First-principles data

the ML WS<sub>2</sub>/PdBi<sub>2</sub> interface was studied in r2SCAN+rVV10, where its unrelaxed W<sub>sep</sub> equals 0.348 J/m², its interlayer spacing at the contact equals 3.466 Å, its work function Φ of the contact equals 3.806 eV and its vacuum level (VL) shift due to the added sheet equals 0.408 eV.

the ML PdS<sub>2</sub>/Co(0001) interface was studied in r2SCAN+rVV10 (remark: the sheet didn't stay whole), where its unrelaxed W<sub>sep</sub> equals 2.185 J/m², its interlayer spacing at the contact equals 1.943 Å, its work function Φ of the contact equals 5.116 eV and its vacuum level (VL) shift due to the added sheet equals 0.171 eV.

Within r2SCAN+rVV10, the ML PtTe<sub>2</sub>/Cr(100) interface (remark: the sheet didn't stay whole) is found to have an unrelaxed W<sub>sep</sub> of 2.640 J/m², an interlayer spacing at the contact of 2.172 Å, a work function Φ of the contact of 4.130 eV and a vacuum level (VL) shift due to the added sheet of 0.514 eV.

Within r2SCAN+rVV10, the ML SnS/Ag(110) interface is found to have an unrelaxed W<sub>sep</sub> of 0.884 J/m², an interlayer spacing at the contact of 2.314 Å, a work function Φ of the contact of 4.175 eV and a vacuum level (VL) shift due to the added sheet of -0.278 eV.